SiH2I2* → SiHI2* + H* step on Si-terminated t-MoSi2(112) at a C6H6 precoverage of 1.8 nm⁻², surface cell area 1.65 nm² | r2SCAN+rVV10//rev-vdW-DF2 (remark: not checked against measurements; an adsorbed state may be short-lived) | reaction energy for separately adsorbed reactants and products: -0.94 eV
TiB2 (P6/mmm, #191), vacancy-assisted germanium migration, occupying the Ti lattice site, associated with a missing Ti atom | PBEsol on r2SCAN geometries (remark: not checked against measurements; may not be converged with the cell's size) | Eb(solute–vacancy), with Eb > 0 for attraction: 0.61 eV
β-Si3N4(0001) with mixed NH2 (6.0 per nm²) and NH (6.0 per nm²) termination, reaction N-H* + SiMe3(NC4H8) → N-SiMe3* + pyrrolidine (first ligand exchange), 1.50 nm² surface cell | RPBE//r2SCAN+rVV10 (remark: r2SCAN+rVV10 missed its lab check on barriers) | reaction barrier, largest energy increase from a minimum to a saddle: 2.21 eV | ΔE‡_rev, largest rise from a minimum to a saddle: 2.13 eV
reaction H2* → 2 H* on Al-terminated Al3Ta(110) precovered with 3.6 N(CH3)2 per nm², surface cell area 1.4 nm² | r2SCAN+rVV10//rev-vdW-DF2 (remark: not checked against measurements) | reaction energy for separately adsorbed reactants and products: -0.72 eV